Si, Ta interstitial (Ta_i), charge 0, spin 1/2, about C3v symmetry, nucleus: Ta with 10 Si at 2.45 to 2.81 Å, part of the defect and with the most spin; r2SCAN on HSE06 geometries (remark: transition-metal guests' couplings missed their lab check; sensitive to the k-mesh; rough, as it's sensitive to the k-mesh; the orbital term is left out, and may be large; the isotropic part lacks core polarization; in a test radical the isotropic part was over 25% off the all-electron value); ¹⁸¹Ta anisotropic hyperfine parameter b (A∥ = a + 2b): 12.1 MHz
β-Si3N4, Ta atom occupying a Si lattice site (Ta_Si), charge 0, spin 1/2, about Cs symmetry, nucleus: Ta with 5 N at 1.94 to 2.73 Å, part of the defect and with the most spin; r2SCAN on HSE06 geometries (remark: transition-metal guests' couplings missed their lab check; the orbital term is left out, and may be large; the isotropic part lacks core polarization; in a test radical the isotropic part was over 25% off the all-electron value); ¹⁸¹Ta anisotropic hyperfine parameter b (A∥ = a + 2b): 53.0 MHz